DFT results

Within r2SCAN+rVV10, the band of the wag of CH2 bonded to C and two Ru (mixed with the rock of CH3 bonded to C; one mode per cell) at the reacting site after the step ZnEt2 → ZnEt* + Et* on ruthenium(0001) carrying a quarter monolayer of oxygen in hcp hollows, (2×2) (computational cell 1.0 nm² in area) (remark: not checked against measurements; the product may have lower forms) is found to have an infrared intensity I⊥ (per cell, field perpendicular to the surface plane) of 0.4 km/mol.
Within PBEsol, the band of the free N-H stretch of hydrogen-bonded NH2 bonded to Ga (one mode per cell) at the reacting site after the step N-H* + HfCl4 → N-HfCl3* + HCl on GaN(10-10), with one NH2 on each top Ga and one H on each top N (1.0 nm² cell) (remark: not checked against measurements; the product may have lower forms; rough, from few k-points) is found to have an IR intensity per cell summed over both in-plane directions of 15 km/mol.
The band of the Si-O stretch of OH bonded to Hf and Si (one mode per cell) at the reacting site before the step O-HfBr3* + H2S → O-HfBr2(SH)* + HBr (earlier: HfBr4 binds at O-H and loses Br as HBr) on (101) surface of α-cristobalite SiO₂ with 4.9 Q³ silanols/nm² (computational cell 1.6 nm² in area) was studied in PBEsol (remark: not checked against measurements; less sure, as it couples to atoms that were held), where its infrared intensity I⊥ (per cell, field perpendicular to the surface plane) equals 50 km/mol.
The band of the rock of CH3 bonded to Si (mixed with the antisymmetric Si-C stretch of CH3 bonded to Si; the 2nd highest in wavenumber of 3 such; 2 modes per cell) at the reacting site after the step O-H* + SiMe3(NMe2) → O-SiMe3* + HNMe2 on amorphous InGaZnO4 with 6.9 OH per nm² (1.2 nm² cell) was studied in PBEsol (remark: not checked against measurements; one small patch, and a learned potential made the glass; the product may have lower forms; rough, from few k-points), where its IR intensity per cell summed over both in-plane directions equals 31 km/mol.